Calculated properties

ωB97M-V/SMD//B3LYP-D4 with no outer waters run on aqueous conversion of [Hf(C3H2O4)2(OH)(H2O)2]⁻ (pentagonal bipyramidal, singlet, ligand bound by 4 carboxyl O) to [Hf(C3H2O4)2(OH)(H2O)]⁻ (octahedral, singlet, ligand bound by 4 carboxyl O), balanced by liquid water; ligand, in any protonation state: malonate (remark: not checked against measurements) finished: standard Gibbs energy change at 25 °C = -0.8 kJ/mol
ωB97M-V/SMD//B3LYP-D4 with 12 explicit outer waters and a learned potential's vibrations run on the aqueous conversion of [Sb(H3SiO4)(OH)2] (trigonal pyramidal, singlet, ligand bound by 1 O, protonated at O ×3) to [Sb(H3SiO4)(OH)2(H2O)] (seesaw, singlet, ligand bound by 1 O, protonated at O ×3), balanced by liquid water; ligand, in any protonation state: silicate (remark: not checked against measurements; unsure by about 10 kJ/mol) finished: standard Gibbs energy change at 25 °C = 13.0 kJ/mol
ωB97M-V/SMD//B3LYP-D4 with no outer waters run on the aqueous conversion of [Mn(C3H2O4)(OH)(H2O)3]⁻ (trigonal bipyramidal, sextet, ligand bound by 1 carboxyl O) to [Mn(C3H2O4)(OH)(H2O)2]⁻ (trigonal bipyramidal, sextet, ligand bound by 2 carboxyl O), balanced by liquid water; ligand, in any protonation state: malonate (remark: not checked against measurements) finished: standard Gibbs energy change at 25 °C = -18.3 kJ/mol
ωB97M-V/SMD//B3LYP-D4 with 12 explicit outer waters and a learned potential's vibrations run on the aqueous conversion of [Hf(C6H10NO4)(OH)(H2O)2] (pentagonal bipyramidal, singlet, ligand bound by 2 alcohol O, 1 amine N and 1 carboxyl O) to [Hf(C6H11NO4)(OH)2] (octahedral, singlet, ligand bound by 1 alcohol O, 1 alcohol OH, 1 amine N and 1 carboxyl O, protonated at coordinated alcohol O), balanced by liquid water; ligand, in any protonation state: bicinate (remark: not checked against measurements; unsure by about 10 kJ/mol) finished: standard Gibbs energy change at 25 °C = 37.0 kJ/mol
ωB97M-V/SMD//B3LYP-D4 with no outer waters run on aqueous conversion of [Hf(C7H3NO4)(OH)2(H2O)2] (pentagonal bipyramidal, singlet, ligand bound by 2 carboxyl O and 1 ring N) to [Hf(C7H3NO4)(OH)2(H2O)] (octahedral, singlet, ligand bound by 2 carboxyl O and 1 ring N), balanced by liquid water; ligand, in any protonation state: dipicolinate (remark: not checked against measurements) finished: standard Gibbs energy change at 25 °C = 21.9 kJ/mol
PBE0-D3(BJ)/SMD//B3LYP-D4 with no outer waters run on the aqueous conversion of [Bi(C6H4O2)(OH)(H2O)2] (roughly square pyramidal, singlet, ligand bound by 2 phenolic O) to [Bi(C6H4O2)(OH)] (trigonal pyramidal, singlet, ligand bound by 2 phenolic O), balanced by liquid water; ligand, in any protonation state: catecholate (remark: not checked against measurements) finished: standard Gibbs energy change at 25 °C = -6.3 kJ/mol
PBE0-D3(BJ)/SMD//B3LYP-D4 with no outer waters run on aqueous conversion of [WO2(C3H3O4)2(OH)]⁻ (distorted octahedral, singlet, ligand bound by 3 carboxyl O, protonated at carboxyl O ×2) to [WO(C3H2O4)(C3H3O4)(OH)2]⁻ (octahedral, singlet, ligand bound by 3 carboxyl O, protonated at carboxyl O), balanced by liquid water; ligand, in any protonation state: malonate (remark: not checked against measurements) finished: standard Gibbs energy change at 25 °C = -6.6 kJ/mol
ωB97M-V/SMD//B3LYP-D4 with no outer waters run on the aqueous conversion of [Ge(HPO4)(H2PO4)(OH)3(H2O)]²⁻ (octahedral, singlet, ligand bound by 2 phosphoryl O, protonated at phosphoryl O ×3) to [Ge(HPO4)2(OH)2]²⁻ (tetrahedral, singlet, ligand bound by 2 phosphoryl O, protonated at phosphoryl O ×2), balanced by liquid water; ligand, in any protonation state: phosphate (remark: not checked against measurements) finished: standard Gibbs energy change at 25 °C = -16.3 kJ/mol
PBE0-D3(BJ)/SMD//B3LYP-D4 with no outer waters run on aqueous conversion of [Ga(C3H4N2)3(H2O)3]³⁺ (octahedral, singlet, ligand bound by 3 ring N, protonated at ring N ×3) to [Ga(C3H4N2)3(H2O)2]³⁺ (trigonal bipyramidal, singlet, ligand bound by 3 ring N, protonated at ring N ×3), balanced by liquid water; ligand, in any protonation state: imidazole (remark: not checked against measurements) finished: standard Gibbs energy change at 25 °C = 10.2 kJ/mol
LC-ωPBE-D3(BJ)/SMD//B3LYP-D4 with no outer waters run on aqueous conversion of [Ru(H2PO4)2(OH)(H2O)3] (octahedral, doublet, ligand bound by 2 phosphoryl O, protonated at phosphoryl O ×4) to [Ru(HPO4)(H2PO4)(H2O)4] (octahedral, doublet, ligand bound by 2 phosphoryl O, protonated at phosphoryl O ×3), balanced by liquid water; ligand, in any protonation state: phosphate (remark: not checked against measurements) finished: standard Gibbs energy change at 25 °C = 7.6 kJ/mol
PBE0-D3(BJ)/SMD//B3LYP-D4 with no outer waters run on the aqueous conversion of [Sn(C2O4)2(H2O)2] (octahedral, singlet, ligand bound by 4 carboxyl O) to [Sn(C2HO4)(C2O4)(OH)(H2O)2] (octahedral, singlet, ligand bound by 3 carboxyl O, protonated at carboxyl O), balanced by liquid water; ligand, in any protonation state: oxalate (remark: not checked against measurements) finished: standard Gibbs energy change at 25 °C = 10.3 kJ/mol
ωB97M-V/SMD//B3LYP-D4 with 12 explicit outer waters and a learned potential's vibrations run on the aqueous conversion of [VO(C3H3O4)(C3H4O4)(OH)]⁺ (octahedral, singlet, ligand bound by 4 carboxyl O, protonated at carboxyl O ×3) to [VO(C3H3O4)(C3H4O4)(OH)(H2O)2]⁺ (octahedral, singlet, ligand bound by 2 carboxyl O, protonated at carboxyl O ×3), balanced by liquid water; ligand, in any protonation state: malonate (remark: not checked against measurements; unsure by about 10 kJ/mol; a species often fell apart among outer waters) finished: standard Gibbs energy change at 25 °C = 8.0 kJ/mol
r2SCAN-D4/SMD//B3LYP-D4 with no outer waters run on the aqueous conversion of [TiO(C5H7O2)2(H2O)] (distorted octahedral, singlet, ligand bound by 4 carbonyl O) to [TiO(C5H7O2)2] (square pyramidal, singlet, ligand bound by 4 carbonyl O), balanced by liquid water; ligand, in any protonation state: acetylacetonate (remark: not checked against measurements) finished: standard Gibbs energy change at 25 °C = -2.8 kJ/mol
PBE0-D3(BJ)/SMD//B3LYP-D4 with no outer waters run on aqueous conversion of [Mo(C2H3O2)(OH)3(H2O)2] (distorted octahedral, triplet, ligand bound by 1 carboxyl O) to [Mo(C2H3O2)(OH)3(H2O)] (trigonal bipyramidal, triplet, ligand bound by 1 carboxyl O), balanced by liquid water; ligand, in any protonation state: acetate (remark: not checked against measurements) finished: standard Gibbs energy change at 25 °C = -5.8 kJ/mol
LC-ωPBE-D3(BJ)/SMD//B3LYP-D4 with no outer waters run on aqueous conversion of [Ga(C6H19N4)(OH)(H2O)2]³⁺ (octahedral, singlet, ligand bound by 3 amine N, protonated at amine N) to [Ga(C6H19N4)(OH)(H2O)]³⁺ (trigonal bipyramidal, singlet, ligand bound by 3 amine N, protonated at amine N), balanced by liquid water; ligand, in any protonation state: triethylenetetramine (remark: not checked against measurements) finished: standard Gibbs energy change at 25 °C = 8.1 kJ/mol
r2SCAN-D4/SMD//B3LYP-D4 with no outer waters run on aqueous conversion of [Co(NH2OH)3(H2O)3]²⁺ (octahedral, quartet, ligand bound by 1 O on N and 2 amine N, protonated at O on N ×2 and amine N) to [Co(NH2OH)3(H2O)3]²⁺ (octahedral, quartet, ligand bound by 2 O on N and 1 amine N, protonated at O on N and amine N ×2), ligand, in any protonation state: hydroxylamine (remark: not checked against measurements) finished: standard Gibbs energy change at 25 °C = 1.4 kJ/mol
r2SCAN-D4/SMD//B3LYP-D4 with no outer waters run on aqueous conversion of [Co(C6H5N3)(OH)(H2O)4]²⁺ (octahedral, singlet, ligand bound by 1 ring N, protonated at ring N) to [Co(C6H4N3)(H2O)5]²⁺ (octahedral, quintet, ligand bound by 1 ring N), balanced by liquid water; ligand, in any protonation state: benzotriazole (remark: not checked against measurements) finished: standard Gibbs energy change at 25 °C = 36.1 kJ/mol
r2SCAN-D4/SMD//B3LYP-D4 with no outer waters run on aqueous conversion of [La(C3H3O4)(H2O)8]²⁺ (tricapped trigonal prismatic, singlet, ligand bound by 1 carboxyl O, protonated at carboxyl O) to [La(C3H3O4)(H2O)7]²⁺ (square antiprismatic, singlet, ligand bound by 1 carboxyl O, protonated at carboxyl O), balanced by liquid water; ligand, in any protonation state: malonate (remark: not checked against measurements) finished: standard Gibbs energy change at 25 °C = -0.1 kJ/mol
PBE0-D3(BJ)/SMD//B3LYP-D4 with no outer waters run on the aqueous conversion of [TeO(C3H2O4)(OH)4]²⁻ (octahedral, singlet, ligand bound by 1 carboxyl O) to [TeO2(C3H2O4)(OH)2]²⁻ (octahedral, singlet, ligand bound by 2 carboxyl O), balanced by liquid water; ligand, in any protonation state: malonate (remark: not checked against measurements) finished: standard Gibbs energy change at 25 °C = 17.1 kJ/mol
PBE0-D3(BJ)/SMD//B3LYP-D4 with no outer waters run on aqueous conversion of [Sc(SO4)(OH)(H2O)5] (pentagonal bipyramidal, singlet, ligand bound by 1 sulfuryl O) to [Sc(SO4)(OH)(H2O)3] (octahedral, singlet, ligand bound by 2 sulfuryl O), balanced by liquid water; ligand, in any protonation state: sulfate (remark: not checked against measurements) finished: standard Gibbs energy change at 25 °C = -14.0 kJ/mol
r2SCAN-D4/SMD//B3LYP-D4 with no outer waters run on aqueous conversion of [Cd(SO4)2(H2O)4]²⁻ (octahedral, singlet, ligand bound by 2 sulfuryl O) to [Cd(SO4)2(H2O)5]²⁻ (pentagonal bipyramidal, singlet, ligand bound by 2 sulfuryl O), balanced by liquid water; ligand, in any protonation state: sulfate (remark: not checked against measurements) finished: standard Gibbs energy change at 25 °C = 17.3 kJ/mol
LC-ωPBE-D3(BJ)/SMD//B3LYP-D4 with no outer waters run on aqueous conversion of [ScF3(OH)(H2O)2]⁻ (distorted octahedral, singlet) to [ScF3(OH)(H2O)]⁻ (trigonal bipyramidal, singlet), balancing H2O in the liquid state (remark: not checked against measurements) finished: standard Gibbs energy change at 25 °C = 1.2 kJ/mol
ωB97M-V/SMD//B3LYP-D4 with 12 explicit outer waters and a learned potential's vibrations run on aqueous conversion of [TiF2(OH)3(H2O)]²⁻ (octahedral, doublet) to [TiF2(OH)3]²⁻ (trigonal bipyramidal, doublet), balancing H2O in the liquid state (remark: not checked against measurements; unsure by about 10 kJ/mol) finished: standard Gibbs energy change at 25 °C = 3.0 kJ/mol
ωB97M-V/SMD//B3LYP-D4 with no outer waters run on the aqueous conversion of [TiO(C4H6O5)(H2O)4]²⁺ (distorted octahedral, singlet, ligand bound by 1 carboxyl O, protonated at alcohol O and carboxyl O ×2) to [Ti(C4H5O5)(OH)(H2O)4]²⁺ (octahedral, singlet, ligand bound by 1 alcohol O, protonated at carboxyl O ×2), balanced by liquid water; ligand, in any protonation state: L-malate (remark: not checked against measurements) finished: standard Gibbs energy change at 25 °C = -12.3 kJ/mol